{"formula": "rhombohedral AsCl3", "sg": "R-3", "case": "at 6 GPa", "xc": "HSE06+D3", "remark": "without LO-TO splitting", "top optical phonon [cm⁻¹]": 403}
{"formula": "PbMgSe2", "sg": "Pmc21", "xc": "PBEsol", "remark": "without LO-TO splitting", "top optical phonon [cm⁻¹]": 291}
{"formula": "tetragonal FeIr4In3", "sg": "P4/mmm", "xc": "PBEsol", "remark": "without LO-TO splitting", "top optical phonon [cm⁻¹]": 221}
{"formula": "tetragonal MnFe8Co3Ni4", "sg": "P4mm", "xc": "PET-OMat-S (machine-learned potential)", "remark": "without LO-TO splitting", "top optical phonon [cm⁻¹]": 289}
{"formula": "hexagonal LuAu2", "sg": "P6/mmm", "case": "uniaxial [0001] strain of +2.4%", "xc": "r2SCAN", "remark": "without LO-TO splitting", "top optical phonon [cm⁻¹]": 156}
{"formula": "LaCoAlGa", "sg": "Cmc21", "xc": "PET-OMat-S (machine-learned potential)", "remark": "without LO-TO splitting", "top optical phonon [cm⁻¹]": 282}
{"formula": "tetragonal Gd4BiSbC4", "sg": "P4/mmm", "xc": "MACE-MPA-0 (machine-learned potential)", "remark": "without LO-TO splitting", "top optical phonon [cm⁻¹]": 511}
{"formula": "Pt3AgIn2", "sg": "P4/mmm", "xc": "PET-OMAD-S (machine-learned potential)", "remark": "without LO-TO splitting", "top optical phonon [cm⁻¹]": 178}
{"formula": "tetragonal Sc4Bi2SeS", "sg": "I-4m2", "xc": "SevenNet-0 (machine-learned potential)", "remark": "without LO-TO splitting", "top optical phonon [cm⁻¹]": 243}
{"formula": "trigonal NaLiTa2S4", "sg": "P-3m1", "xc": "PET-OMAD-S (machine-learned potential)", "remark": "without LO-TO splitting", "top optical phonon [cm⁻¹]": 377}
{"formula": "hexagonal ordered Si0.5Sn0.5", "sg": "P63mc", "case": "biaxially strained by +1% in the (0001) plane", "xc": "PET-OMAD-S (machine-learned potential)", "remark": "without LO-TO splitting", "top optical phonon [cm⁻¹]": 333}
{"formula": "rhombohedral C3H12GaN", "sg": "R3m", "case": "at 8 GPa", "xc": "vdW-DF3-opt1", "remark": "without LO-TO splitting", "top optical phonon [cm⁻¹]": 3061}
{"formula": "cubic BiAuF6", "sg": "Fm-3m", "xc": "MACE-MPA-0 (machine-learned potential)", "remark": "without LO-TO splitting", "top optical phonon [cm⁻¹]": 459}
{"formula": "tetragonal Na2AlBO4", "sg": "I-4", "xc": "SevenNet-l3i5 (machine-learned potential)", "remark": "without LO-TO splitting", "top optical phonon [cm⁻¹]": 892}
{"formula": "tetragonal Hf5Ag3", "sg": "P4/mmm", "xc": "PET-OMat-S (machine-learned potential)", "remark": "without LO-TO splitting", "top optical phonon [cm⁻¹]": 155}
{"formula": "RbNiO6I", "sg": "P312", "xc": "PBEsol+U", "remark": "without LO-TO splitting", "top optical phonon [cm⁻¹]": 688}